Calculations on V4AuAl3 in Immm with r2SCAN meta-GGA yield an EFG Vzz (Au) of 20.9 ×10²¹ V/m², a quadrupole asymmetry parameter for gold of 0.05, a modulus of the gold nuclear quadrupole coupling e²Qq/h of 276 MHz and a highest zero-field quadrupole resonance frequency of the Au nuclei of 138 MHz.